* interstitial O near the interface of SiO2 on Si3N4, 1.9 Å into the amorphous SiO2 from interface 1, bonded to 2 Si at charge +2, bonded to 2 Si at charge -2: HSE06 (remark: one site in one model; a metastable level; includes a wider rearrangement of the stack; this method missed its lab check; includes rebonding) E − E_V of amorphous Si3N4 for the vertical -2 → -1 transition 0.06 eV, relaxation energy after the vertical transition from charge -2 to -1 1.11 eV, configuration-coordinate difference ΔQ between the -1 and -2 charge states 9.4 amu^½ Å